{"compound": "Hf3CO", "space_group": "R3m", "system": "(01-15) surface", "method": "DFT-r2SCAN", "γ_surf [J/m2]": 1.89}
{"compound": "H5 Zr3", "space_group": "C2/m, monoclinic", "system": "(001) face", "method": "DFT-r2SCAN", "γ_surf [J/m2]": 1.39}
{"compound": "Cd4ZnBe3S8", "space_group": "P1", "system": "(110) surface", "method": "r2SCAN+rVV10", "γ_surf [J/m2]": 0.62}
{"compound": "HfSn2O4", "space_group": "P42/mbc", "system": "(110) surface", "method": "r2SCAN+rVV10", "γ_surf [J/m2]": 0.48}